{"formula": "Cr2SiO4", "sg": "No. 70", "case": "temperature: 600", "xc": "Boltzmann equation in PET-OMat, on a structure that the potential relaxed and DFT didn't", "mean relative phonon linewidth at 600 K (BTE, machine-learning potential) [%]": 6.59, "ratio of coherences' conductivity κ_C to total lattice thermal conductivity at 600 K (Boltzmann equation, machine-learned force field) [%]": 27.77, "relative weight of the four-phonon channel in the scattering of phonons that carry heat, from MLIP-based Boltzmann transport at 600 K [%]": 27.8, "Λ at κ_cum/κ_L = 0.5 (MLP-based phonon BTE, 600 K) [nm]": 4.2}